{"compound": "an isolated pair of neutral Ne and Co atoms", "system": "lowest electronic state found, relative to the separate atoms", "method": "scalar-relativistic CCSD(T)", "remark": "not checked against measurements", "interaction energy (1 Å apart) [eV]": 43.21, "interaction energy (1.1 Å apart) [eV]": 26.74, "interaction energy (1.2 Å apart) [eV]": 16.65, "interaction energy (1.3 Å apart) [eV]": 10.40, "interaction energy (1.4 Å apart) [eV]": 6.642, "interaction energy (1.5 Å apart) [eV]": 4.456}
{"compound": "isolated Zn⁰–Tl⁰ atom pair", "system": "lowest electronic state found, relative to the separate atoms", "method": "scalar-relativistic ωB97M-V", "remark": "not checked against measurements", "interaction energy (0.8 Å apart) [eV]": 518.8, "interaction energy (0.9 Å apart) [eV]": 322.6, "interaction energy (1 Å apart) [eV]": 205.7}
{"compound": "isolated Ti⁰–Cu⁰ atom pair", "system": "lowest electronic state found, relative to the separate atoms", "method": "scalar-relativistic ωB97M-V", "remark": "not checked against measurements", "interaction energy (1.8 Å apart) [eV]": 1.236, "interaction energy (2 Å apart) [eV]": -0.323}
{"compound": "isolated Nb⁰–Sn⁰ atom pair", "system": "lowest electronic state found, relative to the separate atoms", "method": "scalar-relativistic LDA", "remark": "not checked against measurements", "interaction energy (2.4 Å apart) [eV]": -2.803}
{"compound": "isolated He⁰–Li⁰ atom pair", "system": "lowest electronic state found, relative to the separate atoms", "method": "scalar-relativistic PBE0", "remark": "not checked against measurements", "interaction energy (0.6 Å apart) [eV]": 22.52, "interaction energy (0.7 Å apart) [eV]": 13.91, "interaction energy (0.8 Å apart) [eV]": 8.621, "interaction energy (0.9 Å apart) [eV]": 5.369, "interaction energy (1 Å apart) [eV]": 3.376, "interaction energy (1.1 Å apart) [eV]": 2.159}
{"compound": "an isolated pair of neutral Li and Ba atoms", "system": "lowest electronic state found, relative to the separate atoms", "method": "scalar-relativistic CCSD(T)", "remark": "not checked against measurements; less sure, as one determinant describes the pair poorly", "interaction energy (0.5 Å apart) [eV]": 406.8}
{"compound": "isolated H⁰–Ag⁰ atom pair", "system": "lowest electronic state found, relative to the separate atoms", "method": "scalar-relativistic ωB97M-V", "remark": "not checked against measurements", "interaction energy (0.6 Å apart) [eV]": 56.47, "interaction energy (0.7 Å apart) [eV]": 31.10, "interaction energy (0.8 Å apart) [eV]": 17.21, "interaction energy (0.9 Å apart) [eV]": 9.195, "interaction energy (1 Å apart) [eV]": 4.394, "interaction energy (1.1 Å apart) [eV]": 1.457}
{"compound": "an isolated pair of neutral Ca and Y atoms", "system": "lowest electronic state found, relative to the separate atoms", "method": "scalar-relativistic Hartree-Fock", "remark": "not checked against measurements", "interaction energy (0.25 Å apart) [eV]": 8398.9, "interaction energy (0.3 Å apart) [eV]": 5530.4, "interaction energy (0.35 Å apart) [eV]": 3864.2, "interaction energy (0.4 Å apart) [eV]": 2684.3, "interaction energy (0.45 Å apart) [eV]": 1905.9, "interaction energy (0.5 Å apart) [eV]": 1399.6}
{"compound": "isolated C⁰–Pd⁰ atom pair", "system": "lowest electronic state found, relative to the separate atoms", "method": "scalar-relativistic MP2", "remark": "not checked against measurements", "interaction energy (0.45 Å apart) [eV]": 770.3, "interaction energy (0.5 Å apart) [eV]": 575.0, "interaction energy (0.6 Å apart) [eV]": 326.1, "interaction energy (0.7 Å apart) [eV]": 179.5, "interaction energy (0.8 Å apart) [eV]": 98.35, "interaction energy (0.9 Å apart) [eV]": 53.77}
{"compound": "isolated Se⁰–Pt⁰ atom pair", "system": "lowest electronic state found, relative to the separate atoms", "method": "scalar-relativistic MP2", "remark": "not checked against measurements", "interaction energy (0.5 Å apart) [eV]": 3140.6, "interaction energy (0.6 Å apart) [eV]": 1643.6, "interaction energy (0.7 Å apart) [eV]": 926.7, "interaction energy (0.8 Å apart) [eV]": 554.3, "interaction energy (0.9 Å apart) [eV]": 342.0, "interaction energy (1 Å apart) [eV]": 212.4}
{"compound": "an isolated pair of neutral Sc and Cu atoms", "system": "lowest electronic state found, relative to the separate atoms", "method": "scalar-relativistic LDA", "remark": "not checked against measurements", "interaction energy (0.2 Å apart) [eV]": 11207.5, "interaction energy (0.25 Å apart) [eV]": 6824.3, "interaction energy (0.3 Å apart) [eV]": 4379.2, "interaction energy (0.35 Å apart) [eV]": 2962.1, "interaction energy (0.4 Å apart) [eV]": 2098.6, "interaction energy (0.45 Å apart) [eV]": 1531.0}
{"compound": "isolated Be⁰–Zn⁰ atom pair", "system": "lowest electronic state found, relative to the separate atoms", "method": "scalar-relativistic Hartree-Fock", "remark": "not checked against measurements", "interaction energy (0.35 Å apart) [eV]": 680.7, "interaction energy (0.4 Å apart) [eV]": 491.6, "interaction energy (0.45 Å apart) [eV]": 365.2, "interaction energy (0.5 Å apart) [eV]": 274.7, "interaction energy (0.6 Å apart) [eV]": 156.8, "interaction energy (0.7 Å apart) [eV]": 91.57}